MgO (Fm-3m), C atom occupying an O lattice site (C_O), net spin 2 μB at charge 0 and 1 μB at charge -1 by r2SCAN (remark: such energies were too low in their lab check) => vertical emission energy for radiative capture of an electron by the defect in charge state 0 1.49 eV, vertical defect-to-conduction-band transition energy, initial charge -1 3.81 eV, vertical photoluminescence energy for hole capture at charge -1 1.88 eV, vertical photoionization energy for hole emission from charge state 0 4.20 eV
bixbyite In2O3 (Ia-3), Se on O's site, net spin 1 μB at charge +1 and 0 μB at charge 0 by HISS (remark: one charge is never the lowest (negative U); such values missed their lab check) => vertical emission energy for radiative capture of an electron by the defect in charge state +1 0.32 eV, vertical defect-to-conduction-band transition energy, initial charge 0 2.85 eV